Computed values

- cubic AlMg$_2$Tl in F$\bar{4}$3m, No. 216: MS2 computed band gap 0.00 eV
- monoclinic GeIn$_2$O$_7$Si in Cm, No. 8, +1.5% (100) biaxial strain, out-of-plane dimension fixed: HSE06@PBE computed band gap 3.68 eV